Calculated properties

1. RhSnTe [P21/c]: sX-LDA computed smallest direct gap 0.339 eV, median energy of the optical transitions 2.069 eV
2. anti-Ruddlesden-Popper OSb2Sr4: HSEsol computed smallest direct gap 1.602 eV